| Formula | Symmetry | Theory | Linear dichroism of the O K edge [Mb] | Depth of the O K edge's first peak under the conduction band by the Bethe-Salpeter equation [eV] |
|---|---|---|---|---|
| RuNOF3 | Aea2, no. 41 | BSE on r2SCAN | 10.60 | 3.3 |
| Bi4(O2)F10 | P-1 | BSE on r2SCAN | 16.37 | 3.8 |
| TiN2O2F6 | P-3m1 | BSE on r2SCAN | 14.65 | 6.5 |
| TaOCl2 | C2/m, no. 12 | BSE on r2SCAN | 4.79 | 0.1 |
| Ca2O2Cl2 | C2/m, no. 12 | BSE on r2SCAN | 16.39 | 5.2 |
| YScO4 | Cm, no. 8 | BSE on r2SCAN | 2.33 | 1.0 |
| N2O2B3F11 | C2, no. 5 | BSE on r2SCAN | 9.62 | 8.0 |
| NbNOF6 | P-1 | BSE on r2SCAN | 15.14 | 7.4 |